[r2SCAN+U] BiCuO(AsO4) (P-1): closest As–O contact distance = 1.68 Å, closest Cu–O contact distance = 1.95 Å, closest Bi–O contact distance = 2.13 Å